Simulation summary

Within SOGGA, monoclinic Al₂CoPd₄Pt₂ (space group Cm) (remark: doubtful: it includes the strain energy of another functional's geometry) is found to have a formation energy of -0.5 eV/atom.
The (112̄0) facet of wurtsalt N₂ZnZr (slab thickness = 9.8 Å) was studied in HISS, where its electron affinity equals 1.4 eV.
A freestanding sheet of triclinic AsSSi (space group P1̄) (4 monolayers) was studied in rev-vdW-DF2, where its cleavage energy equals 0.3 J/m2.
Within SevenNet-l3i5 (machine-learned potential), BaGe7As12 (space group R-3) is found to have a bulk modulus of 25 GPa.
The (100) facet of tetragonal GeNi₃Se₄ (space group I4̄2m) (slab thickness = 10.7 Å) was studied in DFT-r2SCAN, where its theoretical band gap equals 0.0 eV.
Within r²SCAN+rVV10, a neutral vacant S site (VS) in orthorhombic NbS₂Se₆W₃ (space group Imm2) (supercell of 24 atoms) (remark: doubtful: the average over energy may be far from the value at the Fermi level itself, and can even change the other way) is found to have a density of states within about 0.4 eV of the Fermi level of 0.191 states/eV per atom.
A neutral vacant In site (VIn) (site 2 of 2) in rhombohedral Cl₆In₂RbSc (space group R3) (supercell of 30 atoms) was studied in DFT-PBEsol, where its mean outward shift of the defect site's first shell of neighbours equals 0.069 Å and its largest shift of a host atom equals 2.782 Å.
The (110) facet of orthorhombic NbNiTa (space group Fmmm) (slab thickness = 8.4 Å) was studied in DFT-PBEsol, where its density of states within about 0.2 eV of the Fermi level equals 1.037 states/eV per atom.
Within optB88-vdW, a Si-for-As substitution (SiAs) (6-fold site) in monoclinic As₂SSe₂ (space group C2/m) (1-in-12 replacement) is found to have a theoretical widest gap near the Fermi level of 0.572 eV and a theoretical gap between filled and empty levels of 0.000 eV. Measurements on undoped As2SSe2 (amorphous) find an optical gap of 1.94 eV.
gamma-tungstia was studied in DFT (LDA) (remark: doubtful: it includes the strain energy of another functional's geometry), where its formation energy equals -2.5 eV/atom. Measurements on it find a formation enthalpy of -842.7 kJ/mol, or -2.184 eV/atom (monoclinic, 298 K).
rhombohedral AlFe₄Si₂V (space group R3̄m) was studied in DFT-r2SCAN, where its lattice constant a equals 3.922 Å and its lattice constant c equals 19.25 Å.
The (110) facet of orthorhombic lead hexafluorozirconate (PbZrF₆) (space group Cmme) (slab thickness = 6.2 Å) was studied in DFT-r2SCAN, where its ionization energy equals 8.5 eV.